First-principles data

We ran HSE06 at r2SCAN's lattice on the point defect N_i in AlN (Cs-symmetric defect, net charge 0) and found that its bond length N-N (at the defect) is 1.363 Å.